Ru2CaAs2 (I4/mmm, no. 139) by DFT (PBEsol) => density of states within about 0.4 eV of the Fermi level 0.350 states/eV per atom
Al3Cu2Sr (Cmcm, no. 63), neutral boron interstitial defect (B_i), 24-atom supercell by HISS => density of states within about 0.4 eV of the Fermi level 0.250 states/eV per atom
AlTa2(101) surface (I4/mcm, no. 140), 5.9 Å thick by WC => density of states within about 0.2 eV of the Fermi level 0.886 states/eV per atom
InAu3Pd (C2/c, no. 15), aluminum on the indium site (Al_In), substitution level 1/6 by DFT (PBEsol) => substitution energy -0.48 eV
MgCdSTe (R3m), (11-20) surface, 10.8 Å film by optB86b-vdW => electron affinity 4.04 eV
SrSnF6 (Fm-3m) by hybrid DFT (HSE06) => lattice constant a 8.768 Å, density 3.157 g/cm³, mean distance to the nearest neighbour 2.024 Å, shortest distance between two atoms 1.968 Å; vs experimental value: a = 8.594 Å (ordered ReO3 type, cubic, form listed for 953 K and below)
Sn4Ag3AuBa2 (P-4m2, no. 115), neutral barium vacancy (V_Ba), 30-atom supercell, referenced to the pure elements by SCAN+rVV10 (remark: doubtful: it includes the strain energy of another functional's geometry) => formation energy 4.18 eV
AlZn3Sr3 (P-1, no. 2), neutral zinc vacancy (V_Zn) (next to 2 Zn), 28-atom supercell by DFT (r2SCAN) => largest shift of a host atom 0.238 Å